[rev-vdW-DF2] clean copper (111) surface, ordered monolayer of the alcohol C18H38O (R-OH → RO* + ½ H2, R = octadecyl), 3.64 molecules per nm², 1 per cell (remark: this kind of calculation missed its lab check; such changes were mostly too negative): change in work function on coating = -1.51 eV
[r2SCAN-D4//ωB97X-D3(BJ)] gas-phase abstraction Ru(PhEt)(chd) + H → Ru(cyclo[C(CH2CH2)CHCHCHCHCH])(chd) + H2, PhEt: ethylbenzene, chd: 1,3-cyclohexadiene (remark: the same calculation in ωB97M-V missed its lab check on transition metals' reaction enthalpies): reaction enthalpy at 298 K = -26.3 kJ/mol
[rev-vdW-DF2 with spin-orbit coupling] bilayer α-In2Se3 with oppositely polarized layers (tetrahedral sides outward) in AbBcA BaCcB registry, at +1% biaxial strain, sites lettered from the bottom, anions in capitals (remark: not checked against measurements): mean electrostatic potential at the upper layer's atoms minus the lower's = 34.5 mV
[r2SCAN+rVV10] perovskite SrTiO3:Ba (6 Ba_Sr per 8 f.u.), one quasi-random cell, stress-free, space group Cm (remark: not checked against measurements): share of O in the valence band edge = 0.99, share of Ti in the conduction band edge = 0.90, share of O in the conduction band edge = 0.08
[r2SCAN+rVV10] vacancy-compensated Mg-doped Pca2₁ ZrO2, Mg on 9.38% of cation sites and vacancies on 4.69% of O sites, stress-free, one quasi-random Zr29Mg3O61 cell (remark: not checked against measurements; a more distorted form of the stress-free polar phase is lower): calculated band gap (counting any defect levels) = 4.00 eV
[PBEsol ΔSCF on r2SCAN geometries] β-Ga2O3 (C2/m), Si_Ga-O_i complex, charge +1, on the Ga site with 4 O at 1.84 to 1.87 Å and the O site with 3 Ga at 1.84 to 1.94 Å, atom: O with 1 O at 1.44 Å and 1 Si at 1.65 Å, part of the defect (remark: such values missed their lab check): core-level O 1s binding-energy shift (relative to the mean over O's sites in the perfect crystal) = 2.36 eV
[LC-ωPBE-D3(BJ)/SMD//B3LYP-D4] the aqueous cleavage of the Si-O bond of Si(OH)3-OAl(OH)3⁻ (a cluster model of a silicate of Al) by acid hydrolysis with H3O⁺, 3 further explicit waters, etchant at 1 mol/L, associative path (remark: this method missed its lab check; in ωB97M-V/SMD it lies below a neighboring minimum, so is no barrier from that side; includes the metal's uptake of water; the metal may hold too few waters; forms with a further bridge, which can be much lower, were left out): Gibbs energy of the first transition state relative to the separated reactants (Si-O forms and H transfer, 25 °C) = 46.7 kJ/mol, Gibbs energy of the third transition state relative to the separated reactants (Si-O breaks and H transfer, 25 °C) = 49.7 kJ/mol
[HSE06] β-Si3N4, P_i, in the lowest form on its migration path (remark: a rival form or path lies close; not checked against measurements): relaxation volume (charge +1, Fermi level at the valence band top) = 4.5 Å³, relaxation volume (charge +1, Fermi level at the conduction band bottom) = 6.8 Å³